Calculated properties

With r2SCAN+rVV10, we obtain for Pd2LaBaSb2 (P-3m1, trigonal) a single-crystal elastic constant C11 of 132 GPa, a single-crystal elastic constant C12 of 84.1 GPa, a single-crystal elastic constant C13 of 37.1 GPa, a single-crystal elastic constant C33 of 90.6 GPa, a single-crystal elastic constant C44 of 30.2 GPa and a single-crystal elastic constant C14 of 1.2 GPa.
With r2SCAN, we obtain for hcp Lu a worst-axis resistivity scaling figure of merit ρ_0 × λ of 19.0 ×10⁻¹⁶ Ω m² and a transport spin polarisation of -2 %.